Simulation summary

## SiO$_2$(101) (α-cristobalite, single SiOH: 4.9 nm⁻²), I atom (in HIOSb; bonded to Sb; accepting an H bond from O) of the adsorbed product of the step O-SbI2* + H2O → O-SbI(OH)* + HI (earlier: SbI3 binds at O-H and loses I as HI), adsorbed at a surface density of 0.61 × 10¹⁴ per cm²
r2SCAN on r2SCAN+rVV10 geometries results
remark: the product may have lower forms
Bader charge on I in the ground state: -0.41 e